DFT results

r²SCAN on HSE06 geometries predicts that La on Hf's site next to interstitial H in HfO2 [Pca21] (charge -1, spin 1/2, about C1 symmetry, nucleus: O with 4 Hf at 2.13 to 2.23 Å and 1 H at 2.30 Å, 2.3 Å from the atom with the most spin) (remark: this charge is never the stable one; the electron may be partly the host's own; in a test radical the isotropic part was over 25% off the all-electron value) has an isotropic hyperfine parameter a for ¹⁷O of -16.9 MHz and an axial component of the ¹⁷O hyperfine tensor, (A∥ − A_iso)/2 of -6.27 MHz.